{"formula": "F interstitial in amorphous In-Ga-O (In:Ga = 1:1)", "case": "site occupied as fluoride at defect charge -1, In cations 2.17, 2.18 and 2.24 Å from F, electron chemical potential at the CBM, ½F₂ reference state", "xc": "DD-PBE0", "remark": "a learned potential made the glass; not checked against measurements; one site in one model", "formation energy at charge -1 [eV]": -3.40}
{"formula": "TiCl₂/TiN(100) with mixed N/Ti termination", "xc": "rev-vdW-DF2", "remark": "this method missed its lab check", "E_form (ref. Ti(s), HCl(g), H₂(g)) [eV]": -3.77}